According to HSE06 hybrid DFT, K<sub>4</sub>ZnCdPbSn (Cm) has an average distance from K to its 15 nearest neighbors of 4.041 Å.